| formula | symmetry | case | functional | (+1/0) level relative to the valence band maximum [eV] | (+1/0) level's depth below the conduction band minimum [eV] | (0/−1) level relative to the valence band maximum [eV] | (0/−1) level's depth below the conduction band minimum [eV] |
|---|---|---|---|---|---|---|---|
| triclinic Bi3SbO7 | P-1, triclinic | point defect W_{Sb}, site at 0 0 0, multiplicity 1, Wyckoff letter a | HSE06 | 2.63 | 0.90 | 3.04 | 0.49 |